Calculated properties

sphalerite zinc telluride by HSE06 with independent particles -> electronic dielectric constant ε∞ (HSE06, IPA) 6.98, α_HSE06(248 nm) 71.06 per μm; vs experiment: electronic permittivity = 7.3 (optical dielectric constant)
monoclinic silver(I,III) oxide, wavelength: 589 by HSE06 with independent particles -> electronic dielectric constant ε∞ (HSE06, IPA) 9.24
Cu2SiS3 (Cmc21) by HSE06 with independent particles -> electronic dielectric constant ε∞ (HSE06, IPA) 6.43, α_HSE06(248 nm) 63.80 per μm
BaGa2As2 (P21/c), wavelength: 589 by HSE06 with independent particles -> electronic dielectric constant ε∞ (HSE06, IPA) 10.92